Computed values

| Crystal | System | Method | Remark | Result |
|---|---|---|---|---|
| S diffusion along the coincident-site Cu(111)/TaN(0001) heterointerface (Ta-terminated, WC-type TaN) | domain-matched at 4:3 surface unit cells, 30° twist, TaN carrying strains of -0.6% and -0.6% | DFT (PBEsol) | the same calculation in r2SCAN missed its lab check; an idealized interface | segregation energy, E<sub>seg</sub>, with respect to the most stable bulk site in Cu (negative for attraction) -0.90 eV |
| Mn diffusion along the coincidence interface of Cu(111) with two sheets of 2H-MoS2 | domain-matched at 19:12 surface unit cells, 6.6° twist, MoS<sub>2</sub> carrying strains of -0.2% and -0.2% | rev-vdW-DF2 | the same calculation in r2SCAN missed its lab check; an idealized interface | segregation energy, E<sub>seg</sub>, with respect to the most stable bulk site in Cu (negative for attraction) -0.05 eV |
| O diffusion along the coincidence interface of Cu(111) with Si-terminated 3C-SiC(111) | matched at 13:9 surface cells, rotated by 13.9°, SiC strained by -1.4% and -1.4% | RPBE | the same calculation in r2SCAN missed its lab check; an idealized interface | segregation energy, E<sub>seg</sub>, with respect to the most stable bulk site in Cu (negative for attraction) -2.52 eV |
| C diffusion along the coincidence interface of Cu(111) with Ti(0001) | matched at 4:3 surface cells, rotated by 30°, Ti strained by -0.6% and -0.6% | DFT (PBEsol) | the same calculation in r2SCAN missed its lab check; an idealized interface; the defect probably lies lower away from the interface | segregation energy, E<sub>seg</sub>, with respect to the most stable bulk site in Cu (negative for attraction) -2.17 eV |
| fluorine-containing Σ = 7 (321)[-111] symmetrical tilt boundary in face-centred cubic Cu | areal solute density 1.05 atoms/nm² | r2SCAN meta-GGA | this method missed its lab check | min. E<sub>seg</sub>, E(most stable segregation site) − E(most stable site in bulk Cu) -1.05 eV |
| Sn diffusion along the coincidence interface of Cu(111) with N-terminated TiN(111) | matched at 4:3 surface cells, rotated by 30°, TiN strained by -2.4% and -2.4% | RPBE | the same calculation in r2SCAN missed its lab check; an idealized interface | segregation energy, E<sub>seg</sub>, with respect to the most stable bulk site in Cu (negative for attraction) -0.16 eV |
| tin interfacial diffusion at the coincidence-lattice interface of Cu(111) against O-terminated SiO<sub>2</sub> α-quartz (0001) | domain-matched at 4:1 surface unit cells, 0° twist, SiO<sub>2</sub> carrying strains of 2.8% and 2.8% | RPBE | the same calculation in r2SCAN missed its lab check; an idealized interface | segregation energy, E<sub>seg</sub>, with respect to the most stable bulk site in Cu (negative for attraction) -0.54 eV |
| interphase-boundary diffusion of Ag along coincidence-matched Cu(111)/β-Si<sub>3</sub>N<sub>4</sub>(0001) | domain-matched at 9:1 surface unit cells, 0° twist, Si<sub>3</sub>N<sub>4</sub> carrying strains of -0.3% and -0.3% | RPBE | the same calculation in r2SCAN missed its lab check; an idealized interface | segregation energy, E<sub>seg</sub>, with respect to the most stable bulk site in Cu (negative for attraction) -0.25 eV |
| Mn diffusion along the coherent interface of Cu(111) with two sheets of h-BN | domain-matched at 1:1 surface unit cells, 0° twist, BN carrying strains of 0.7% and 0.7% | rev-vdW-DF2 | the same calculation in r2SCAN missed its lab check; an idealized interface | segregation energy, E<sub>seg</sub>, with respect to the most stable bulk site in Cu (negative for attraction) 0.00 eV |